α-Al₂O₃ in #167, oxygen vacancy (V_O), spin-1/2 center with charge -1 and roughly C1 symmetry / r2SCAN on HSE06 geometries (remark: this charge is never the stable one) / spin population summed over all Al atoms 0.70 electrons / spin population summed over all O atoms 0.30 electrons